Calculated properties

When Nb₆VS₈ (space group P2/m, no. 10) is calculated with DFT (r2SCAN), the lead of parallel spins over the best other order is -175 meV per magnetic atom.
We ran DFT (r2SCAN) on Co₂NiGa₃ (space group P3̄m1, no. 164) and found that its lead of parallel spins over the best other order is 28 meV per magnetic atom.
We ran DFT (r2SCAN) on Ra₃ScRhO₆ (space group C2/m, no. 12) and found that its lead of parallel spins over the best other order is -12 meV per magnetic atom.